{"formula": "IrSr3", "sg": "Cmcm, orthorhombic", "xc": "optB86b-vdW", "formation energy per atom [eV/atom]": -0.19}
{"formula": "half-Heusler BiPtLa", "xc": "r2SCAN", "formation energy per atom [eV/atom]": -1.17}